Compound & System & Functional & Remark & Result \\
\hline
bare β-Ga2O3(010) & surface O atom (bonded to H and 2 Ga; 0.1 Å below the adsorbate-free surface's top heavy atom) beside reacted H2S (split into SH (on Ga) and H (on O)), coverage 0.73 per nm² & r2SCAN+rVV10 & the surface is metastable, as it has a lower form; other products may be lower & bond length d(O-H) 0.96 Å; d_min(O–Ga) 1.83 Å; O-Ga bond length (max) 2.05 Å \\
hydroxylated wurtzite ZnO(0001) (5.6 bridging OH/nm²) & O atom (bonded to H and C, and to Zn of the surface; donating an H bond to O) of intact adsorbed iPrOH, θ = 0.92 nm⁻² & r2SCAN+rVV10 & the slab has an unscreened polarization field; at best metastable, as a reacted form is lower; a bond of the surface opens & bond length d(O-H) 1.10 Å; bond length d(O-C) 1.43 Å; interatomic distance of the O-Zn bond (adsorbate to substrate) 2.02 Å; H···O hydrogen-bond length (as donor) 1.35 Å; height relative to the topmost heavy atom of the surface before adsorption 0.6 Å \\
bixbyite (Ia-3) In2O3 with a hydroxylated (111) face carrying bridging OH at an areal density of 3.4 nm⁻² & surface O atom (bonded to H and In, and to In of the adsorbate; 0.7 Å above the adsorbate-free surface's top heavy atom) beside the adsorbed product of the step O-H* + InMe3 → O-InMe2* + CH4, θ = 0.56 nm⁻² & r2SCAN+rVV10 & the product may have lower forms & bond length d(O-H) 0.96 Å; bond length d(O-In) 2.18 Å; O–In bond length to the adsorbate 2.20 Å \\
non-crystalline Al2O3 carrying 7.2 OH per nm² of surface & surface O atom (bonded to H and Al, and to Al of the adsorbate; 0.5 Å below the adsorbate-free surface's top heavy atom) beside the adsorbed product of the step O-H* + AlMe3 → O-AlMe2* + CH4, θ = 0.90 nm⁻² & r2SCAN+rVV10 & one small patch, and a learned potential made the glass; the surface is metastable, as it has a lower form; the product may have lower forms & bond length d(O-H) 0.96 Å; bond length d(O-Al) 1.90 Å; O–Al bond length to the adsorbate 1.81 Å \\
silanol-terminated SiO2 (α-cristobalite, (101) face) with 4.9 single ≡Si–OH sites per nm² & O atom (in HORu; bonded to H and Ru; accepting an H bond from O) of the adsorbed product of the step O-Ru(C5H5)* + H2O → O-Ru(OH)* + CpH (earlier: RuCp2 binds at O-H and loses Cp as CpH), θ = 0.61 nm⁻² & r2SCAN+rVV10 & another spin state is lower; the product may have lower forms & bond length d(O-H) 0.97 Å; bond length d(O-Ru) 1.93 Å; H···A hydrogen-bond length (accepted from O) 1.73 Å; height relative to the topmost heavy atom of the surface before adsorption 1.5 Å \\
hydroxylated m-HfO2(001) slab with 7.6 bridge-bonded OH per nm² of surface & O atom (bonded to H and C; donating an H bond to O) of intact adsorbed acetic acid, θ = 0.95 nm⁻² & r2SCAN+rVV10 & at best metastable, as a reacted form is lower & bond length d(O-H) 1.03 Å; bond length d(O-C) 1.30 Å; H···O hydrogen-bond length (as donor) 1.54 Å; height relative to the topmost heavy atom of the surface before adsorption 2.3 Å \\
Ir(111)-(2×2) with 0.25 ML of O in fcc sites & O atom (bonded to H and C; donating an H bond to O) of intact adsorbed EtCOOH, θ = 0.98 nm⁻² & r2SCAN+rVV10 & at best metastable, as a reacted form is lower & bond length d(O-H) 1.00 Å; bond length d(O-C) 1.30 Å; H···O hydrogen-bond length (as donor) 1.60 Å; height relative to the topmost heavy atom of the surface before adsorption 2.2 Å \\
hydroxylated hexagonal La2O3(0001) surface at a coverage of 10.0 OH nm⁻² & surface O atom (bonded to H and 2 La, and to Al of the adsorbate; 0.2 Å above the adsorbate-free surface's top heavy atom) beside the adsorbed product of the step O-H* + AlMe3 → O-AlMe2* + CH4, θ = 0.83 nm⁻² & r2SCAN+rVV10 & one of several forms of this termination; the surface is metastable, as it has a lower form; the product may have lower forms & bond length d(O-H) 0.96 Å; d_min(O–La) 2.64 Å; O-La bond length (max) 2.72 Å; O–Al bond length to the adsorbate 1.86 Å \\
OH/NH-terminated β-Si3N4(0001) with 6.0 OH nm⁻² and 6.0 NH nm⁻² & surface O atom (bonded to H and Si, and to Al of the adsorbate; donating an H bond to N; 0.1 Å below the adsorbate-free surface's top heavy atom) beside intact adsorbed AlMe2(OiPr), θ = 0.67 nm⁻² & r2SCAN+rVV10 & the surface is metastable, as it has a lower form & bond length d(O-H) 1.05 Å; bond length d(O-Si) 1.67 Å; O–Al bond length to the adsorbate 1.91 Å; H···N hydrogen-bond length (as donor) 1.52 Å \\